Simulation summary

monoclinic manganese niobium oxide Mn2Nb2O9 (#12)
functional: r2SCAN+U
ΔHf: -2.41 eV per atom

orthorhombic intermetallic TiNbCo (#69)
functional: PBE
ΔHf: -0.23 eV per atom

triclinic HS2O4Cl3 (#1)
functional: r2SCAN+D4
ΔHf: -0.81 eV per atom

trigonal CoSbS (cobalt sulfoantimonide) (#156)
functional: r2SCAN
ΔHf: -0.12 eV per atom

hexagonal K2Te (dipotassium telluride) (#194)
functional: r2SCAN
ΔHf: -1.19 eV per atom

rhombohedral sodium tantalum nickel antimonide NaTaNi2Sb2 (#160)
functional: PBEsol
ΔHf: -0.27 eV per atom

monoclinic lithium barium magnesium arsenide Li2BaMgAs2 (#12), without spin polarization
functional: PBE
ΔHf: -0.87 eV per atom

LiTiMnH6 (F-43m)
functional: r2SCAN
ΔHf: -0.32 eV per atom

cubic intermetallic Ti2TcGa (#216)
functional: r2SCAN
ΔHf: -0.38 eV per atom

La5Ge3 (C2/m)
functional: r2SCAN+rVV10
ΔHf: -0.82 eV per atom

cubic intermetallic LiPd2Tl (#225)
functional: PBE
ΔHf: -0.36 eV per atom

Na3Bi (Fm-3m)
functional: r2SCAN
ΔHf: -0.49 eV per atom
experimental value: Na3Bi (P63/mmc): formation enthalpy = -191 kJ/mol

hexagonal VBr3 (vanadium tribromide) (#193)
functional: r2SCAN+rVV10
ΔHf: -1.14 eV per atom
experimental value: VBr3 (R-3): formation enthalpy = -107 kcal/mol (298 K)

D024 TiPt3 (P63/mmc)
functional: r2SCAN
ΔHf: -0.92 eV per atom

orthorhombic manganese chromium selenide Mn4CrSe5 (#20)
functional: r2SCAN
ΔHf: -0.85 eV per atom

tetragonal potassium iron iodide KFeI4 (#88)
functional: r2SCAN+rVV10
ΔHf: -0.77 eV per atom

monoclinic copper iron oxide CuFe3O6 (#8)
functional: r2SCAN
ΔHf: -1.37 eV per atom

monoclinic cesium lead mercury chloride Cs2PbHgCl6 (#14)
functional: r2SCAN+rVV10
ΔHf: -1.66 eV per atom

trigonal FeCl2 (iron dichloride) (#157)
functional: r2SCAN+rVV10
ΔHf: -1.14 eV per atom
experimental value: FeCl2 (lawrencite, R-3m): formation enthalpy = -341.8 kJ/mol (298 K)

Pd3AuCd4 (P4/mmm)
functional: r2SCAN
ΔHf: -0.40 eV per atom

cubic iron titanium antimonide Fe2TiSb (#225)
functional: r2SCAN
ΔHf: -0.15 eV per atom

rhombohedral PbGeO3 (lead metagermanate) (#148)
functional: PBE
ΔHf: -1.47 eV per atom

trigonal intermetallic CrAl6 (#149)
functional: r2SCAN
ΔHf: -0.07 eV per atom

cubic cesium lithium neodymium fluoride Cs2LiNdF6 (#225)
functional: PBE
ΔHf: -3.25 eV per atom